crystal & case & method & remark & result \\
\hline
the reaction CH3OH* → CH3O* + H* on Ir(111) precovered with 9.7 O per nm² & 1.03 nm² cell & r2SCAN+rVV10//rev-vdW-DF2 & not checked against measurements; the layer rearranges into a higher form than its reference, and a lower one may exist; the search may have missed a lower arrangement of the layer & reaction energy relative to isolated adsorbed species, without coadsorbate interactions 1.02 eV \\
gas-phase protolysis Pt(CH3O)(MeCp)(CH3)2 + CH3OH → Pt(CH3O)2(MeCp)(CH3) + CH4 & - & transition-state theory with Eckart tunneling on ωB97M-V//ωB97X-D3(BJ) & this method missed its lab check on rates; part of the path wasn't followed, so the barrier may be higher & log10 of the per-collision reaction probability at 100 °C in the high-pressure limit -28.2; log10 of the per-collision reaction probability at 200 °C in the high-pressure limit -23.4; log10 of the per-collision reaction probability at 300 °C in the high-pressure limit -20.2; log10 of the per-collision reaction probability at 400 °C in the high-pressure limit -18.0 \\
amorphous Al2O3 with 7.2 OH per nm² & surface Al atom (bonded to 4 O, and to N of the adsorbate; 1.8 Å below the adsorbate-free surface's top heavy atom) beside intact adsorbed Hf(NEtMe)4, coverage 0.45 per nm² & PBEsol ΔSCF on r2SCAN+rVV10 geometries & its lab check passed, but had no case like this; one small patch, and a learned potential made the glass; the surface is metastable, as it has a lower form; at best metastable, as a reacted form is lower & Al 2p3/2 chemical shift referenced to the substrate's own Al 2p3/2 line 0.19 eV \\
W-doped rutile GeO2 (P42/mnm) with 4.17% of the Ge sites substituted (1.5×10²¹ cm⁻³) & neutral-dopant supercell, cell held at the pristine r2SCAN lattice, point symmetry mmm at the site, spin-orbit coupling omitted & LAK on r2SCAN geometries & not checked against measurements; another form is close in energy, and other methods may prefer it & mean energy of the minority-spin W d level in the conduction band above the valence band edge 4.91 eV; bottom of the minority-spin W d level in the conduction band above the valence band edge 4.36 eV; maximum energy of the minority-spin W d level within the conduction band above the VBM 5.55 eV; occupancy f of the W-d level in the CB (minority spin) 0.0 %; share on W of the minority-spin W d level in the conduction band 65 % \\
aqueous cleavage of the Si-N bond of Si(SiH3)3-NHSiH3 (a cluster model of silicon-rich nitride) by acid hydrolysis with H3O⁺ & 3 extra explicit H2O, [etchant] = 1 M, associative pathway & LC-ωPBE-D3(BJ)/SMD//B3LYP-D4 & this method missed its lab check; no saddle was found, so a constrained structure stands in for it & ΔG of TS1 for Si-O bond formation at 25 °C with respect to the separate reactants 38.4 kJ mol⁻¹ \\
single Ir adatom on single-layer WSe2 with its in-plane lattice constant expanded by 3% in both directions & - & r2SCAN+rVV10 & this method missed its lab check on metal adatoms & adatom adsorption energy E_ads (gas-phase atom as zero, negative if bound) -2.762 eV \\
substrate-free (0001) slab of 6 cation planes cut from hexagonal La2O3 (space group P-3m1) & subsurface-doped with 1 Al for La per 53 Å² cell (second cation layer), 2×2, clean, cell for indices 3.9 × 3.9 × 6.1 Å & one-shot HSE06 on r2SCAN+rVV10 orbitals and geometries & not checked against measurements; the k-mesh can miss a band edge & ionisation energy at the face closer to the dopants 6.43 eV; ionisation potential of the surface furthest from the dopants 5.82 eV; dopant-side electron affinity 1.55 eV; EA (far face) 0.93 eV; calculated E_g (counting any surface states) 4.9 eV \\
hydroxylated bixbyite Y2O3(111), with 3.1 bridging OH per nm² & etch step *Y + *OH + HF(g) + HF(g) → *Y-F + HF(g) + H2O(g) (HF turning OH into H2O, with a second HF as the proton's relay), periodic surface cell, 1.94 nm² in area & r2SCAN+rVV10 & not checked against measurements; a barrierless path may exist; a higher saddle may lie on the way; the saddle covers only a later part of the step; the saddle may be that of another motion & activation energy referenced to the starting configuration of the path 0.12 eV; energy of the TS referenced to the separated reactants -2.49 eV; overall barrier height with desorption, max(E_j − E_i) for state j after state i 1.97 eV \\
the reaction Al(CH3)(Cp)* → Al(CH3)* + (Cp)* on Al/Rh-terminated RhAl(110) & - & harmonic transition-state theory on r2SCAN+rVV10//rev-vdW-DF2 & the same calculation in rev-vdW-DF2 missed its lab check on barriers; an adsorbate's ring lies on the surface, and has nearly left its metal & base-10 logarithm of the forward reaction rate constant in s⁻¹ at 200 °C 9.7; base-10 logarithm of the forward reaction rate constant in s⁻¹ at 300 °C 10.3; base-10 logarithm of the forward reaction rate constant in s⁻¹ at 400 °C 10.8 \\
Rh(acac)(CO)2(ads) → Rh(CO)2(ads) + acac(ads) on Rh(111) at a precoverage of 11.4 Al nm⁻² & 1.57 nm² cell, acac: acetylacetonate & optB88-vdW//rev-vdW-DF2 & the same calculation in rev-vdW-DF2 missed its lab check on clean surfaces' barriers; the layer has a lower arrangement that the search missed; the barrier may be far too high, as the path may not begin at the reactant's lowest pose; the surface itself rearranges; the layer rearranges into a higher form than its reference, and a lower one may exist; the search may have missed a lower arrangement of the layer; it binds differently on the clean surface & ΔE_TS relative to the clean surface (gas-phase reference for both) -1.55 eV \\
a 4-layer stack of MoS2 in AbA CaC AcA CaC stacking & sites lettered from the bottom, anions in capitals & optB86b-vdW & not checked against measurements; this method probably binds layers somewhat too strongly & interlayer binding energy per unit area per interface 25.29 meV/Å² \\
amorphous multicomponent oxide with In, Ga and Zn cations in a mole ratio of 1:4:1 & O atom (bonded to 2 Ga and 1 Zn; 3.00 Å from the defect) (the higher in coupling of 2 such) at an O vacancy holding one H (charge +1; as H on metal; the missing O was bonded to 1 In, 2 Ga and 1 Zn; nearest metals Ga at 1.8 Å, In at 2.3 Å, Ga at 2.8 Å, Zn at 2.9 Å and Zn at 3.2 Å) & HSE06 on r2SCAN geometries & such values missed their lab check; a learned potential made the glass & electric quadrupole coupling constant C_Q of the O-17 nucleus 5.89 MHz \\